Simulation summary

1. CaCuGe2O6 in C2/c: r2SCAN+U Cu NQCC (absolute value) 86.4 MHz, frequency of the uppermost Cu NQR line 43.2 MHz, zz component of the Ge electric-field-gradient tensor in its principal axis system -6.56 ×10²¹ V/m², Ge-site field-gradient asymmetry parameter 0.15, Ge NQCC (absolute value) 31.1 MHz, frequency of the uppermost Ge NQR line 5.17 MHz